Computed values

intermetallic Ni₂Cu₄Al in R3m, #160 | PBEsol (remark: doubtful) | spin polarization ratio near the Fermi energy: -22.42 %
strontium cobalt oxide SrCo₂O₃ in Cmmm, #65 | r²SCAN | spin polarization ratio near the Fermi energy: -47.76 %
intermetallic CoPt₃Fe₁₂ in P4/mmm, #123 | PBEsol | spin polarization ratio near the Fermi energy: -40.37 % | largest local magnetic moment (spin contribution): 2.802 μB
intermetallic UPt₄Sn in F4̄3m, #216 | PBEsol | spin polarization ratio near the Fermi energy: 81.13 % | Voigt–Reuss–Hill shear modulus: 71.59 GPa | aggregate Young's modulus Y (VRH): 192.0 GPa | stiffness matrix element C11: 267.7 GPa | stiffness matrix element C12: 168.0 GPa | stiffness matrix element C44: 91.23 GPa
intermetallic TaRhCoZn in F4̄3m, #216 | WC (remark: doubtful: the smearing may have much effect on the result) | spin polarization ratio near the Fermi energy: 12.55 % | largest local magnetic moment (spin contribution): 0.259 μB
cerium cobalt ruthenium silicide Ce₂CoRuSi₂ in P4̄m2, #115 | PBEsol | spin polarization ratio near the Fermi energy: 68.98 % | largest local magnetic moment (spin contribution): 0.499 μB
intermetallic CoAu₃ in Pm3̄m, #221, on the lattice of CoPt3 | r2SCAN+rVV10 (remark: doubtful) | spin polarization ratio near the Fermi energy: -31.29 %
gadolinium gold silicide GdAu₆Si₂ in P4/mmm, #123 | rev-vdW-DF2+U | spin polarization ratio near the Fermi energy: -0.44 % | largest local magnetic moment (spin contribution): 6.903 μB
MnAu6Ag2 in C2/m, -2.4% biaxial strain in the (100) plane | MGGAC (remark: doubtful) | spin polarization ratio near the Fermi energy: 2.15 %
cerium silver gold germanide Ce₂AgAuGe₂ in P3m1, #156 | PBEsol | spin polarization ratio near the Fermi energy: 91.53 % | largest local magnetic moment (spin contribution): 0.823 μB
BaSrFe2O6 in P4/mmm, +2.25% shear strain between [001] and [100] | r²SCAN (remark: doubtful) | spin polarization ratio near the Fermi energy: 29.78 %
intermetallic NbCo₈ in I4/mmm, #139 | r²SCAN | spin polarization ratio near the Fermi energy: -57.33 % | largest local magnetic moment (spin contribution): 1.675 μB
Nb2Co7 in C2/m, at 15 GPa | PBEsol (remark: doubtful) | spin polarization ratio near the Fermi energy: -29.78 %
CrWPt6 in P-6m2 | HISS | spin polarization ratio near the Fermi energy: 0.69 % | largest local magnetic moment (spin contribution): 3.571 μB
strontium chromium oxide Sr₃Cr₂O₈ in R3̄m, #166 | r²SCAN | spin polarization ratio near the Fermi energy: 100 % | largest local magnetic moment (spin contribution): 1.002 μB
SrCu₂AsF₈ in P1̄, #2 | PBEsol | spin polarization ratio near the Fermi energy: -94.09 % | largest local magnetic moment (spin contribution): 0.404 μB
sodium nickel oxide Na₃NiO₂ in P4₂/mnm, #136, spins ferromagnetic | WC | spin polarization ratio near the Fermi energy: -98.56 % | largest local magnetic moment (spin contribution): 0.761 μB
intermetallic CoPt₂Cu₅ in I4/mmm, #139 | r²SCAN (remark: doubtful) | spin polarization ratio near the Fermi energy: -11.34 %
CsCl-type PuSe | PBEsol | spin polarization ratio near the Fermi energy: 92.59 % | largest local magnetic moment (spin contribution): 5.273 μB
barium molybdenum fluoride BaMoF₆ in R3̄, #148, +3.38% shear strain between [11-20] and [0001] | r²SCAN | spin polarization ratio near the Fermi energy: 100 % | largest local magnetic moment (spin contribution): 1.742 μB
intermetallic Fe₂Co₉Pd in P3m1, #156, +1% uniaxial strain along [0001] | PBEsol | spin polarization ratio near the Fermi energy: -43.86 % | largest local magnetic moment (spin contribution): 2.550 μB | strain-induced change in total energy: 1.121 meV atom⁻¹ | axial stress under uniaxial loading (tensile positive): 3.221 GPa
intermetallic In₄MnPd₅ in P4/mmm, #123, on the lattice of Mg4MnPd5 | PBEsol | spin polarization ratio near the Fermi energy: -12.88 %
iron selenide FeSe in P6₃/mmc, #194 | LDA | spin polarization ratio near the Fermi energy: -38.76 %
intermetallic MnFe₃Pd₃Ni in Pmm2, #25 | vdW-DF-cx | spin polarization ratio near the Fermi energy: -60.02 % | largest local magnetic moment (spin contribution): 3.521 μB
Gd₃S₂F₄ in I4/mmm, #139, +3% uniaxial strain along [001], other dimensions held | PBEsol | spin polarization ratio near the Fermi energy: -97.96 % | largest local magnetic moment (spin contribution): 6.772 μB | strain-induced change in total energy: 6.381 meV atom⁻¹ | axial stress under uniaxial loading (tensile positive): 4.016 GPa
NdAs₂O₄Cl in P4/mmm, #123 | BEEF-vdW | spin polarization ratio near the Fermi energy: 97.08 % | largest local magnetic moment (spin contribution): 2.842 μB
V2Sn3S6Se4 in P3m1 | rev-vdW-DF2 | spin polarization ratio near the Fermi energy: 67.68 % | largest local magnetic moment (spin contribution): 1.196 μB
Cr5Ir in P4/mmm, +1.5% biaxial strain in the (001) plane | AM05 (remark: doubtful: the smearing may have much effect on the result) | spin polarization ratio near the Fermi energy: 0.96 % | largest local magnetic moment (spin contribution): 0.178 μB
cesium potassium titanium fluoride Cs₂KTiF₆ in Fm3̄m, #225, -2.25% biaxial strain in the (111) plane | MS-PBEl | spin polarization ratio near the Fermi energy: 100 % | largest local magnetic moment (spin contribution): 0.919 μB
CsTiI3 in P63/mmc, +2% biaxial strain in the (10-10) plane, other dimensions held | r²SCAN | spin polarization ratio near the Fermi energy: 100 % | largest local magnetic moment (spin contribution): 1.365 μB
rubidium titanium bromide RbTiBr₃ in P6₃/mmc, #194, -0.8% biaxial strain in the (11-20) plane | PBEsol (remark: doubtful) | spin polarization ratio near the Fermi energy: 75.59 %
copper cobalt tin silicide Cu₄Co₈Sn₃Si in R3̄m, #166, at 4 GPa | PBEsol | spin polarization ratio near the Fermi energy: -3.21 % | largest local magnetic moment (spin contribution): 0.179 μB